r2SCAN+rVV10 gives the band of the Si-O stretch of OH bonded to Hf and Si (mixed with the Si-O stretch of OH bonded to Ga and Si; one mode per cell) at the reacting site after the step Ga-O-H* + HfCl4 → Ga-O-HfCl3* + HCl (earlier: GaMe3 binds at O-H and loses Me as CH4, then H2O replaces the grafted group's Me with OH, releasing CH4 (twice)) on hydroxylated (101) face of α-cristobalite SiO₂ with 4.9 OH nm⁻² present as single silanols (in-plane cell area of 1.6 nm²) (remark: not checked against measurements; the product may have lower forms) an infrared intensity (per cell, field normal to the surface) of 57 km/mol. ωB97M-V//ωB97X-D3(BJ) predicts that the reactant complex of the gas-phase protolysis Mo((CH3)3CN)2(N(CH3)2)2 + CH3CH(CH3)OH → Mo(CH3CH(CH3)O)((CH3)3CN)2(N(CH3)2) + HN(CH3)2 (calculated as a singlet) (remark: not checked against measurements) has an enthalpy at 298 K relative to the separated reactants of -33.8 kJ/mol. PBEsol on HSE06 geometries predicts that Li at a substitutional site (Li_{C}) in carbon [Fd3̄m, No. 227] (charge -2, spin 1/2, about C3v symmetry, nucleus: C with 3 C at 1.47 to 1.50 Å and 1 Li at 1.70 Å, 2.8 Å from the atom with the most spin, mean of 3 alike) has an isotropic ¹³C hyperfine coupling a of 16.0 MHz, an axial ¹³C hyperfine coupling b (A∥ = a + 2b) of 10.7 MHz and a net spin on the atom (in its Voronoi cell) of 0.086 electrons. r2SCAN+rVV10//rev-vdW-DF2 predicts that the reaction ZrCpCl3* + Al(CH3)3* → Al(CH3)3Cl* + ZrCpCl2* on Al-terminated D023-ZrAl3(110) (remark: the same calculation in rev-vdW-DF2 missed its lab check; only an estimate, as no saddle converged) has an activation barrier from the separately adsorbed reactants of 0.75 eV. HSE06 on r2SCAN geometries gives an O atom (bonded to 2 Ga and 2 Zn; 3.13 Å from the defect) at an O vacancy holding two H (charge +2; as one H on metal and a hydroxyl; the missing O was bonded to 1 Ga and 3 Zn; nearest metals Zn at 1.8 Å, Zn at 1.9 Å, Ga at 2.2 Å, Zn at 2.9 Å and Ga at 3.3 Å) in a-InGaZnO (In:Ga:Zn = 1:3:2) (remark: such values missed their lab check; a learned potential made the glass) a quadrupole coupling C_Q of ¹⁷O of 3.44 MHz. ωB97M-V/C-PCM//B3LYP-D4 predicts that breaking of the Si–O bond (Si(OH)₂-O in ring Si(OH)₂O(SiH₂O)₄, cluster model of SiO₂) by the H₂PO₄⁻ anion in aqueous solution (microsolvated by 3 extra waters, 1 mol/L etchant, associative route) (remark: this method missed its lab check; the change with temperature is unreliable) has a log10 of the Eyring rate per bond in s⁻¹ (80 °C, 1 mol/L of etchant) of 4.1 and a log10 of the Eyring rate per bond in s⁻¹ (160 °C, 1 mol/L of etchant) of 3.7. B3LYP-D4/C-PCM predicts that the second transition state in the aqueous cleavage of the Mo-N bond of MoO2(OH)-NHMoO2OH (a cluster model of the oxidised surface of a nitride of Mo) by HO2⁻ (keeping its O-O bond) (3 further explicit waters, etchant at 1 mol/L, a path on which the metal first binds the new group; at this point: H transfer) has a Mo-N distance (bond to the leaving group) of 2.154 Å and a magnitude of the imaginary frequency of 492 cm-1. PBEsol ΔSCF on r2SCAN+rVV10 geometries gives an O atom (bonded to C, and to Hf of the surface) of intact adsorbed HCOOH on clean m-HfO₂(001) (surface coverage 0.95 nm⁻²) (remark: its lab check passed, but had no case like this; the surface is metastable, as it has a lower form; at best metastable, as a reacted form is lower; a bond of the surface opens) a core-level O 1s binding energy (from the vacuum level of the adsorbate-free surface, calibrated to one measured line) of 537.49 eV and a core-level O 1s binding-energy shift (relative to the substrate's own line) of 1.31 eV. PBEsol ΔSCF on r2SCAN+rVV10 geometries gives a C atom (in C2H5; bonded to 2 H and C, and to 3 Co of the surface; one of 2 alike) of the adsorbed product of the step ZnEt* → Zn* + Et* (earlier: ZnEt2 dissociates at its bond to Et) on bare Co(0001) surface (surface coverage 1.19 nm⁻²) (remark: not checked against measurements; the product may have lower forms) a core-level C 1s binding-energy shift (relative to C bonded to 3 H and C in gaseous ZnEt2, after adding the adsorbate-free surface's work function) of -1.08 eV. r2SCAN gives C on O's site in HfZrO4 [Pc] (on the O site with 2 Hf + 2 Zr neighbours at a mean 2.19 Å, net spin 1 μB at charge +3 and 0 μB at charge +2) (remark: it has rearranged away from the named sites; this method missed its lab check) a transition level above valence band (+3/+2) of 2.16 eV and a transition level below conduction band (+3/+2) of 2.30 eV. r2SCAN + a Boltzmann size-effect model gives monoclinic CoGe [C2/m] ((101) top surface, current along [010], single crystal with fully diffuse surfaces) (remark: not checked against measurements; its bulk resistivity comes from a calculation that missed its lab check) a square-wire resistivity at 295 K (5 nm wide) of 10.9 μΩ cm, a square-wire resistivity at 295 K (10 nm wide) of 8.49 μΩ cm and a square-wire resistivity at 295 K (20 nm wide) of 7.29 μΩ cm. HSE06 gives an O vacancy with 2 N in place of 2 O beside it near the interface of amorphous HfO₂ on amorphous InGa₃Zn₂O₈ (d_int = 0.2 Å (in a-HfO₂, from interface #1)) (remark: one site in one model; a metastable level; a nearby site is lower; a lower state of another sort isn't counted; includes a wider rearrangement of the stack; this method missed its lab check) a transition level above valence band of amorphous InGa3Zn2O8 (+5/+4) of 1.42 eV. r2SCAN+rVV10//rev-vdW-DF2 predicts that AlI₄* → AlI₃* + I* on the Al-terminated Al₃Ti(110) surface (remark: the same calculation in rev-vdW-DF2 missed its lab check; a pose with a barely broken bond is lower) has an activation barrier from the adsorbed reactant of 0.56 eV. HSE06 on r2SCAN geometries predicts that a Ga atom (bonded to 4 O; 3.87 Å from the defect) at interstitial H (charge -1; as H on metal; nearest metals Ga at 1.6 Å, Ga at 1.9 Å, Ga at 2.6 Å, Ga at 2.9 Å and Ga at 3.0 Å) in amorphous indium-gallium oxide (1:5 In:Ga) (remark: such values missed their lab check; a learned potential made the glass; usually not the lowest form at this charge) has a quadrupole coupling C_Q of ⁷¹Ga of -11.3 MHz. harmonic transition-state theory on optB88-vdW//rev-vdW-DF2 gives the elementary step Mo((CH₃)₃CN)2Cl₂* → Mo((CH₃)₃CN)2Cl* + Cl* on an B-precovered (24.0 nm⁻²) Mo(110) slab (in-plane cell area 1.75 nm²) (remark: the same calculation in rev-vdW-DF2 missed its lab check on clean surfaces' barriers; the barrier may be far too high, as the path may not begin at the reactant's lowest pose; the search may have missed a lower arrangement of the layer; no saddle was found on the path; may be too fast, as any rise to the separated fragments isn't counted) a log10 of the reaction probability per collision from the gas (300 °C) of 0.0. ωB97X-D3(BJ) predicts that the protolytic elimination of HCl from TiCl₄ + PH₃ to form Ti(PH₂)Cl₃ in the gas phase has a reaction entropy at 298 K and 1 bar of 19.9 J/(mol K) and a zero-point contribution to the reaction enthalpy of -5.1 kJ/mol. LDA gives wz-ZnS with a cation-site Cd concentration of 50% (no applied stress, one SQS realization with cell contents Zn₂₄Cd₂₄S₄₈) (remark: not checked against measurements) a longitudinal sound speed along c at open circuit of 5.22 km/s. r2SCAN on HSE06 geometries gives an Ir-for-Ga substitution (Ir_{Ga}) in monoclinic gallium sesquioxide (charge +1, spin 1/2, on the Ga site with 6 O at a mean 2.00 Å, about Cs symmetry, nucleus: Ga with 6 O at 1.92 to 2.10 Å, 3.1 Å from the atom with the most spin, mean of 2 alike) (remark: the isotropic part lacks core polarization; in a test radical the isotropic part was over 25% off the all-electron value) an isotropic ⁶⁹Ga hyperfine coupling a of -13.0 MHz and an axial ⁶⁹Ga hyperfine coupling b (A∥ = a + 2b) of 0.41 MHz. harmonic transition-state theory on RPBE//rev-vdW-DF2 predicts that Al(CH₃)₂Cl* → Al(CH₃)₂* + Cl* on the Al-terminated NiAl(100) surface (remark: it probably has a faster way to split) has a log10 of the forward rate constant in s⁻¹ (200 °C) of 11.4, a log10 of the forward rate constant in s⁻¹ (300 °C) of 11.6, a log10 of the forward rate constant in s⁻¹ (400 °C) of 11.8, a log10 of the backward rate constant in s⁻¹ (300 °C, per site at unit coverages) of 8.9 and a log10 of the reaction probability per collision from the gas (300 °C) of 0.0. LAK with a full core hole on r2SCAN geometries gives the mean spectrum of 8 random O atoms in amorphous gallium-zinc oxide (1:1 Ga:Zn) (sample 3, generated by quenching, no defect introduced, smeared by 1 eV, energy axis anchored to the peak position measured for ZnO) (remark: not checked against measurements; a learned potential made the glass) a peak cross-section of the O K-edge absorption (the only peak) of 1.02 Mb. DD-RSH-CAM gives an Y-for-Al substitution (Y_{Al}) in luzonite-type Ga₀.₇₅Al₀.₂₅As (ordered alloy) an only stable charge of 0.00 e. r2SCAN gives an O atom (bonded to 2 In and 1 Ga; 3.98 Å from the defect) at interstitial H (charge -1; as H on metal; nearest metals In at 1.8 Å, Ga at 2.5 Å, Zn at 2.7 Å, In at 3.0 Å and Ga at 3.1 Å) in amorphous In-Ga-Zn oxide (In:Ga:Zn = 3:2:1) (remark: such values missed their lab check; a learned potential made the glass; usually not the lowest form at this charge) a quadrupole coupling C_Q of ¹⁷O of 3.53 MHz and a field-gradient asymmetry η of 0.86. r2SCAN gives Zn at the Rh(111)/α-quartz SiO₂(0001) coincidence interface with O-terminated SiO₂ (0.81 nm² of interface per solute atom, surface cell ratio 13:4, relative rotation 13.9°, residual SiO₂ strain -1.5% / -1.5%) (remark: this method missed its lab check; an idealized interface, with no sites tried inside the SiO2; the host has moments that may be an artifact; the fracture surfaces are metastable; the bare oxygen-rich face may have a lower form) a Rice-Wang change in the work of separation per solute atom (negative if embrittling) (solute on the Rh fracture surface) of -0.42 eV and a change in the work of separation per area (solute on the Rh fracture surface) of -0.08 J/m². HSE06-D3(BJ)//r2SCAN+rVV10 with a ωB97M-V cluster correction predicts that the etch step (*N)3Si(NH2) + HF(g) → (*N)2SiF(NH2) + *NH (HF breaking the Si-N back bond) on β-Si₃N₄(101̄0) slab capped with 4.5 NH₂/nm² and 4.5 NH/nm² (simulation cell of 1.32 nm²) (remark: r2SCAN+rVV10 missed its lab check on barriers; a higher saddle may lie on the way) has an activation barrier (from the adsorbed state) of 1.83 eV, a transition-state energy (relative to the separated reactants) of 0.99 eV and a reverse barrier of 1.44 eV.